Calculated properties

Q: What does r2SCAN give for hole self-trapping in Mg3BN3 (magnesium boronitride) [P63/mmc]?
A: The self-trapping energy is 0.23 eV, the height of the level above the top of the valence band is 0.84 eV and the lattice deformation energy is 0.61 eV.

Q: What does r2SCAN+rVV10 give for a self-trapped electron polaron in CsCuS4 [P212121]?
A: The self-trapping energy is 0.94 eV, the energy level below the conduction band minimum is 1.62 eV, the lattice deformation energy is 0.68 eV and the barrier height for site-to-site hopping is 0.04 eV.

Q: What does r2SCAN give for a self-trapped electron polaron in As3Be2PSi2 [C2] (remark: no self-trapped carrier was found)?
A: The self-trapping energy is 0.00 eV.

Q: What does r2SCAN+rVV10 give for hole self-trapping in Ga2Mg2S4Se [P-3m1] (remark: no self-trapped carrier was found)?
A: The self-trapping energy is 0.00 eV.

Q: What does r2SCAN+rVV10 give for a self-trapped electron polaron in In2Se2Te [I41md] (remark: no self-trapped carrier was found)?
A: The self-trapping energy is 0.00 eV.

Q: What does r2SCAN+rVV10 give for a self-trapped electron in In4AsP3 [P-43m] (remark: no self-trapped carrier was found)?
A: The self-trapping energy is 0.00 eV.

Task: estimate the r2SCAN result for hole self-trapping in FLa3Mo4O16 [P-1].
Answer: self-trapping energy 1.06 eV, height of the level above the top of the valence band 2.62 eV and lattice deformation energy 1.56 eV

Task: estimate the r2SCAN+rVV10 result for hole self-trapping in anti-Ruddlesden–Popper Bi2Ca4O (remark: no self-trapped carrier was found).
Answer: self-trapping energy 0.00 eV

Task: estimate the r2SCAN result for hole self-trapping in GeO8Zr3 [I-42m].
Answer: self-trapping energy 0.42 eV, height of the level above the top of the valence band 1.36 eV, lattice deformation energy 0.94 eV and barrier height for site-to-site hopping 0.19 eV

Task: estimate the r2SCAN result for a self-trapped electron polaron in O12SeY6 [R-3] (remark: the carrier may be free).
Answer: self-trapping energy 1.00 eV, energy level below the conduction band minimum 2.26 eV and lattice deformation energy 1.26 eV

Q: What does r2SCAN give for a self-trapped electron polaron in AlNOZn [Pmc21] (remark: no self-trapped carrier was found)?
A: The self-trapping energy is 0.00 eV.

Task: estimate the r2SCAN result for a self-trapped electron in BaSiN2 [Cmce] (remark: no self-trapped carrier was found).
Answer: self-trapping energy 0.00 eV

Q: What does r2SCAN give for a self-trapped electron in Mg3ZnO4 [Pmmm] (remark: no self-trapped carrier was found)?
A: The self-trapping energy is 0.00 eV.

Q: What does r2SCAN give for a self-trapped electron in RbZn2(BO3)Cl2 [R32] (remark: no self-trapped carrier was found)?
A: The self-trapping energy is 0.00 eV.

Q: What does r2SCAN give for a self-trapped electron in Ga7AlAs8 [F-43m] (remark: no self-trapped carrier was found)?
A: The self-trapping energy is 0.00 eV.

Q: What does r2SCAN give for a self-trapped electron in InAlN2 [I-42d] (remark: no self-trapped carrier was found)?
A: The self-trapping energy is 0.00 eV.